F3 In1 Sn1 (space group R3c) by optB86b-vdW => formation energy -2.09 eV per atom